We ran HSE06 ΔSCF on a Si atom (bonded to 1 H at 1.48 Å and 3 Si at 2.34 to 2.35 Å; bonded to the added H; 5.0 Å into the Si from the interface) at a Si vacancy with added 4 H (charge 0; 3.4 Å into the Si from the interface) in a stack of atomistic model 3 of SiO2 on the (001) surface of silicon (remark: atoms' shifts narrowly missed their lab check; one small model of the interface; the frozen core made Si's shifts 12% too large in test molecules) and found that its E_B(Si 2p, with defect) − E_B(Si 2p, same atom without defect) is -0.11 eV.
We ran r2SCAN ΔSCF on HSE06 geometries on a Si atom (bonded to 1 N at 1.76 Å, 1 O at 1.79 Å and 2 C at 1.80 to 1.82 Å; bonded to the added N; 0.9 Å into the 4H-SiC from the interface) at N on C's site with added H (charge +2; 0.5 Å into the 4H-SiC from the interface) in a stack of SiO2 on (11-20) 4H-SiC (remark: atoms' shifts narrowly missed their lab check; one small model of the interface; the frozen core made Si's shifts 12% too large in test molecules) and found that its Si 2p CLS vs. the mean BE inside defect-free 4H-SiC is 2.71 eV.
We ran HSE06 ΔSCF on a Si atom (bonded to 4 O at 1.59 to 1.77 Å; 2.9 Å from the defect's centre; 1.5 Å into the amorphous SiO2 from the Si/SiO2 interface at the channel's lower face) at an O vacancy (charge +2; 2.3 Å into the amorphous SiO2 from the SiO2/Hf0.5Zr0.5O2 interface nearest the channel's lower face) in a stack of Hf0.5Zr0.5O2/SiO2 gate stack on Si(001) (remark: atoms' shifts narrowly missed their lab check; one small model of the interface; includes a wider rearrangement of the stack; atoms move off their sites; the frozen core made Si's shifts 12% too large in test molecules) and found that its E_B(Si 2p, with defect) − E_B(Si 2p, same atom without defect) is 0.63 eV.
We ran HSE06 ΔSCF on r2SCAN geometries on a Mg–C defect pair (Mg(Si)–C(i)) in 4H-SiC (4H polytype, charge -2, on the Si site with 4 C at 1.88 to 1.89 Å and the C site with 4 Si at 1.88 to 1.90 Å, atom: Si with 5 C at 1.85 to 1.94 Å, 1.9 Å from the defect) (remark: such values missed their lab check; the frozen core may make Si's shifts 10 to 20% too large) and found that its silicon 2p core-electron binding energy minus its value at the same site in the defect-free lattice is -1.10 eV and its Si 2p binding energy minus its site-averaged value in the defect-free lattice is -1.08 eV.
When a Si atom (bonded to 3 Si at 2.39 to 2.44 Å; 0.0 Å from the defect's centre; 0.2 Å into the Si from the Si/SiO2 interface at the channel's upper face) at a Si dangling bond (backed by three Si) (charge -1; 0.2 Å into the Si from the Si/SiO2 interface at the channel's upper face) in a stack of ZrO2/SiO2 gate stack on Si(001) is calculated with r2SCAN ΔSCF on HSE06 geometries (remark: atoms' shifts narrowly missed their lab check; one small model of the interface; the frozen core made Si's shifts 12% too large in test molecules), the Si 2p binding energy shift with respect to the average in the interior of defect-free silicon is -1.21 eV.
When a Si atom (bonded to 1 F at 1.58 Å and 3 O at 1.60 to 1.61 Å; bonded to the added F; 5.9 Å into the amorphous SiO2 from the interface) at an O dangling bond (backed by one Si) with F in place of the O (charge 0; 5.8 Å into the amorphous SiO2 from the interface) in a stack of SiO2/Si0.75Ge0.25(110) strained to Si is calculated with r2SCAN ΔSCF on HSE06 geometries (remark: atoms' shifts narrowly missed their lab check; one small model of the interface; the frozen core made Si's shifts 12% too large in test molecules), the E_B(Si 2p, with defect) − E_B(Si 2p, same atom without defect) is 0.50 eV.
We ran HSE06 ΔSCF on a Si atom (bonded to 2 Si at 2.34 to 2.42 Å and 1 Ge at 2.42 Å; 2.0 Å from the defect's centre; 6.4 Å into the Si0.5Ge0.5 from the interface) at a Si vacancy (charge -2; 7.7 Å into the Si0.5Ge0.5 from the interface) in a stack of coherent Si0.5Ge0.5/Si(001) heterostructure with Si0.5Ge0.5 strained to the substrate (remark: atoms' shifts narrowly missed their lab check; one small model of the interface; not converged with the cell's size; the frozen core made Si's shifts 12% too large in test molecules) and found that its Si 2p XPS peak shift towards higher binding energy from the mean peak position inside defect-free Si0.5Ge0.5 is -0.98 eV.
When a Si atom (bonded to 3 O at 1.59 to 1.84 Å and 1 N at 1.67 Å; 2.8 Å from the defect's centre; 2.2 Å into the amorphous Si4O5N2 from the interface) at an O vacancy (charge +1; spin moment 1 μB; 4.7 Å into the amorphous Si4O5N2 from the interface) in a stack of Si4O5N2/Si(001) interface is calculated with r2SCAN ΔSCF on HSE06 geometries (remark: atoms' shifts narrowly missed their lab check; one small model of the interface; the mean of any spin-split line; atoms move off their sites; a bond of the stack has broken; the frozen core made Si's shifts 12% too large in test molecules; includes this model's interface dipole), the Si 2p binding energy shift with respect to the average in the interior of defect-free silicon is 4.57 eV.
When a Si atom (bonded to 4 O at 1.61 to 1.67 Å; 4.1 Å from the defect's centre; 1.2 Å into the amorphous SiO2 from the interface) at an O vacancy with added N (charge +5; 0.9 Å into the amorphous InGaZnO4 from the interface) in a stack of amorphous InGaZnO4 capped with amorphous SiO2 is calculated with r2SCAN ΔSCF on HSE06 geometries (remark: atoms' shifts narrowly missed their lab check; one small model of the interface; includes a wider rearrangement of the stack; an unsure alignment; atoms move off their sites; the frozen core made Si's shifts 12% too large in test molecules), the E_B(Si 2p, with defect) − E_B(Si 2p, same atom without defect) is 1.39 eV.
We ran HSE06 ΔSCF on a Si atom (bonded to 4 N at 1.66 to 1.84 Å; 2.9 Å from the defect's centre; 4.5 Å into the amorphous Si3N4 from the other interface) at a Si dangling bond (backed by three N) with Sb in place of the Si (charge 0; 6.6 Å into the amorphous Si3N4 from the interface) in a stack of SiO2-on-Si3N4 structure (remark: atoms' shifts narrowly missed their lab check; one small model of the interface; the frozen core made Si's shifts 12% too large in test molecules) and found that its E_B(Si 2p, with defect) − E_B(Si 2p, same atom without defect) is -0.22 eV.
We ran PBEsol ΔSCF on HSE06 geometries on a Si atom (bonded to 4 O at 1.62 to 1.63 Å; 4.4 Å from the defect's centre; 1.1 Å into the amorphous SiO2 from the Si/SiO2 interface at the channel's lower face) at interstitial H (charge -1; 0.6 Å into the amorphous SiO2 from the SiO2/HfO2 interface nearest the channel's lower face) in a stack of HfO2/SiO2 on Si(110) (remark: atoms' shifts narrowly missed their lab check; one small model of the interface; the frozen core made Si's shifts 12% too large in test molecules) and found that its E_B(Si 2p, with defect) − E_B(Si 2p, same atom without defect) is -0.13 eV, its ΔE_B^initial(Si 2p) vs. the same atom without the defect is -0.14 eV and its Si 2p ΔBE, final-state part (with defect minus without, same atom) is 0.01 eV.
When a Si atom (bonded to 5 O at 1.66 to 1.80 Å; 2.6 Å from the defect's centre; 0.5 Å into the amorphous SiO2 from the interface) at an O vacancy (charge +2; 2.0 Å into the amorphous SiO2 from the interface) in a stack of monoclinic HfO2(001) film on an amorphous SiO2 substrate is calculated with HSE06 ΔSCF (remark: atoms' shifts narrowly missed their lab check; one small model of the interface; atoms move off their sites; the frozen core made Si's shifts 12% too large in test molecules), the Si 2p XPS peak shift toward higher binding energy from the average position inside the amorphous SiO2 before the defect is introduced is 0.06 eV.
We ran HSE06 ΔSCF on r2SCAN geometries on Bi on Si's site next to Bi on Si's site in diamond cubic Si (Fd-3m) (charge 0, atom: Si with 3 Si at 2.32 to 2.36 Å and 1 Bi at 2.60 Å, 2.6 Å from the defect) (remark: such values missed their lab check; one k-point can split like atoms by about 0.3 eV; the frozen core may make Si's shifts 10 to 20% too large) and found that its E_B(Si 2p) − E_B(Si 2p, perfect crystal) is -0.10 eV.
We ran HSE06 ΔSCF on a Si atom (bonded to 3 O at 1.63 to 1.68 Å and 1 Si at 2.58 Å; 1.4 Å from the defect's centre; 2.0 Å into the amorphous SiO2 from the interface) at an O vacancy (charge 0; 3.1 Å into the amorphous SiO2 from the interface) in a stack of amorphous Hf0.5Zr0.5O2 on amorphous SiO2 (remark: atoms' shifts narrowly missed their lab check; one small model of the interface; the frozen core made Si's shifts 12% too large in test molecules) and found that its Si 2p XPS peak shift toward higher binding energy from the average position inside the amorphous SiO2 before the defect is introduced is -0.40 eV.